Computed values

Task: estimate the r2SCAN+rVV10 with HSE06 band edges result for P63/mmc CaIn2P2(10-10) on F-43m GaAs(110).
Answer: VBM of CaIn2P2 relative to GaAs 1.48 eV and CBM of CaIn2P2 relative to GaAs 1.32 eV

Q: What does r2SCAN give for Ba3GaO5 (space group No. 140)?
A: The volume is 17.2 A^3/atom.

Task: estimate the r2SCAN+rVV10 result for a bilayer with LaOBr on top of phosphorene.
Answer: interlayer binding energy 13.0 meV/Å², separation between the two sheets 3.49 angstrom and dipole-induced potential step at the interface -0.114 eV

Task: estimate the r2SCAN+rVV10 result for the orthorhombic Sr2Sn(100)/orthorhombic SnWO4(010) interface.
Answer: work of separation 1.98 J m⁻², minimum distance across the interface d_min 2.43 angstrom and interfacial dipole shift -1.59 eV

Task: estimate the derived from HSE06 and from an estimate of the branch point (r2SCAN) result for Cd4TeS3 (space group R3m).
Answer: shifted branch-point energy relative to the valence band maximum 0.543 eV

Task: estimate the r2SCAN+rVV10 result for the hexagonal V2GaC(0001)/orthorhombic Cu2ZnSiS4(110) interface (remark: this method failed a lab check: work of separation).
Answer: work of separation 2.41 J m⁻²

Q: What does r2SCAN give for the interface between IrPt and amorphous SiO2 (remark: a learned potential made the glass)?
A: The EWF is 5.03 eV, the work function Φ of the detached electrode is 5.37 eV and the ideal work of separation with unrelaxed surfaces is 0.358 J m⁻².

Q: What does r2SCAN+rVV10 give for the orthorhombic TiSi(001)/cubic Yb(111) interface?
A: The work of separation is 2.37 J m⁻² and the minimum distance across the interface d_min is 2.90 angstrom.